First-principles data

crystal & space group & case & functional & result \\
\hline
tetragonal ordered Si$_{0.5}$Ge$_{0.5}$ & #119 & - & DFT-r2SCAN & electronic DOS in a window of about ±0.2 eV centered on the Fermi energy 0.339 states/eV per atom; mean magnitude of the group velocity on the Fermi surface 13.73 10⁵ m/s \\
trigonal Ga$_3$NP$_2$ & #156 & - & DFT-PBE & E$_f$ -0.22 eV per atom \\
CdZnSe2 & P-4m2 & - & DFT (LDA) & V/N 24.1 Å^3/atom \\
trigonal Hf$_2$W$_2$AlC$_3$ & #164 & ε$_{biax}$ = -3% in the (0001) plane & SevenNet-l3i5 (machine-learned potential) & V/N 13.2 Å^3/atom \\